Calculated properties

| Formula | Case | Theory | Remark | Result |
|---|---|---|---|---|
| 211 MAX phase AlCTa<sub>2</sub> | Hf-on-Ta substitution (HfTa), 1 out of 16 | HSE12s | - | density of states within about 0.4 eV of the Fermi level 0.252 states/eV per atom |
| CaAl2Si2-type As<sub>2</sub>BaMg<sub>2</sub> | (11-20) slab, slab thickness = 8.9 Å | LDA | doubtful: it includes the strain energy of another functional's geometry | surface energy 0.87 J/m² |